Calculated properties

In2 Mg3 Sn3 (space group Immm, No. 71); r2SCAN; average DOS within approximately ±0.2 eV of the Fermi level 0.386 states/eV per atom